(110)-oriented CuAu-type LiBi surface, 4.7 Å film | AM05 | near-Fermi-level density of states (DOS, window half-width ≈ 0.2 eV): 0.428 states/eV per atom
monoclinic FeCoO4 in P2/m, #10 | PBE+D3(BJ) | near-Fermi-level density of states (DOS, window half-width ≈ 0.2 eV): 0.618 states/eV per atom | spin polarisation in the vicinity of the Fermi level: -83.05 % | maximum local spin moment: 2.033 μ_B
orthorhombic Ti2CrN3 in Immm, #71 | GGA-PBEsol | near-Fermi-level density of states (DOS, window half-width ≈ 0.2 eV): 0.367 states/eV per atom | spin polarisation in the vicinity of the Fermi level: -19.95 % | maximum local spin moment: 2.033 μ_B
orthorhombic AuIn4 in Ccce, #68 | WC | near-Fermi-level density of states (DOS, window half-width ≈ 0.2 eV): 0.368 states/eV per atom
TaC, (001) film, about 11 Å thick, with Hf for the outermost Ta | GGA-PBE | near-Fermi-level density of states (DOS, window half-width ≈ 0.2 eV): 0.313 states/eV per atom
(11-20)-oriented hexagonal NbMoN2 surface in P-6m2, #187, 8.8 Å film | GGA-PBEsol | near-Fermi-level density of states (DOS, window half-width ≈ 0.2 eV): 0.380 states/eV per atom
orthorhombic TiNiSi in Pnma, (100) surface, 9.1 Å film | GGA-PBEsol | near-Fermi-level density of states (DOS, window half-width ≈ 0.2 eV): 0.659 states/eV per atom
(010)-oriented orthorhombic TiTaGe2 surface in Amm2, #38, 7.5 Å film | GGA-PBEsol | near-Fermi-level density of states (DOS, window half-width ≈ 0.2 eV): 0.816 states/eV per atom
(100)-oriented monoclinic Pt2Pd3 surface in C2/m, #12, 12.1 Å film | GGA-PBE | near-Fermi-level density of states (DOS, window half-width ≈ 0.2 eV): 2.020 states/eV per atom
(0001)-oriented hcp Hf surface in P63/mmc, #194, 12.6 Å film | GGA-PBEsol | near-Fermi-level density of states (DOS, window half-width ≈ 0.2 eV): 1.147 states/eV per atom
rhombohedral MgPbCSe in R3m, #160 | GGA-PBEsol | near-Fermi-level density of states (DOS, window half-width ≈ 0.2 eV): 0.261 states/eV per atom | ⟨v_F⟩: 2.695 10⁵ m/s
IrCo, film with its surfaces parallel to the (001) planes, about 9 Å thick ({311} on the underlying cubic axes) | GGA-PBEsol (remark: doubtful) | near-Fermi-level density of states (DOS, window half-width ≈ 0.2 eV): 1.712 states/eV per atom